According to r2SCAN+rVV10, a surface O atom (bonded to 2 Hf, and to Ga of the adsorbate; level with the adsorbate-free surface's top heavy atom) beside intact adsorbed GaMe3 on bare monoclinic-phase HfO$_2$ ($\bar{1}$11) substrate (adsorption density 0.76 nm⁻²) has a smallest bonded O–Hf distance of 2.01 Å, a length of the longest oxygen–hafnium bond of 2.07 Å and a d(O–Ga_ads) of 1.94 Å.